Within PBE+D3(BJ), a free-standing 2D crystal of Ga2SeS (P6_3mc) (4 layers) (remark: doubtful) is found to have a valence band maximum below the vacuum level of 4.95 eV.